First-principles data

[LAK ΔSCF on r2SCAN geometries] amorphous In-Ga-Zn-O (In:Ga:Zn = 1:1:2), nearest metal to an H on metal at an O vacancy holding two H (charge 0) (remark: not checked against measurements; a learned potential made the glass; some sites include a lasting rearrangement of the glass): XPS binding-energy shift of Zn 2p from the zinc average in the defect-free film (highest value among 4 sites where the probed atom is Zn) = 0.44 eV, 1σ width of the Zn 2p core-level shift (CLS) distribution for the 4 sites where that species is Zn = 0.52 eV
[HSE06 ΔSCF on r2SCAN geometries] amorphous InGaZnO4 (cooled at 3 K/ps), Zn atom (with a share of the trapped electrons; neighbours O at 1.98, 1.99 and 2.05 Å; nearest metal Ga at 2.51 Å; 1.45 Å from the defect) at an O vacancy (charge 0; the missing O was bonded to 2 Ga and 1 Zn; nearest metals Ga at 1.4 Å, Zn at 1.4 Å, Ga at 2.1 Å, Zn at 3.5 Å and Zn at 3.6 Å) (remark: not checked against measurements; a learned potential made the glass): Zn 2p binding energy relative to the average for zinc in the defect-free film = -0.51 eV